Calculated properties

crystal	symmetry	system	theory	surface energy per unit area [J/m²]
Al3 Si4 Th2	Cmce	(041) surface	r²SCAN	1.01
Ag2 Mg1 Se4 Si1	Pc	(010) surface	r²SCAN	0.26